Computed values

Task: estimate the HSE06 on r2SCAN geometries result for a Zn atom (neighbours O at 1.81, 1.91 and 2.06 Å; nearest metal In at 2.82 Å; 4.38 Å from the defect) at an O vacancy holding one H (charge 0; as H on metal; the missing O was bonded to 2 In, 1 Ga and 1 Zn; nearest metals Zn at 2.0 Å, Ga at 2.2 Å, In at 2.6 Å, In at 2.9 Å and Ga at 3.2 Å) in InGaZnO$_{4}$ (amorphous, low density, 4.75 g/cm³) (remark: not checked against measurements; a learned potential made the glass; the isotropic part lacks core polarization; this form is never the stable one in HSE06).
Answer: isotropic part of the ⁶⁷Zn hyperfine interaction 13.0 MHz, smallest-magnitude principal component of the zinc-67 hyperfine interaction 12.4 MHz, principal ⁶⁷Zn hyperfine coupling constant of intermediate magnitude 12.7 MHz and ⁶⁷Zn hyperfine principal value (largest in magnitude) 13.9 MHz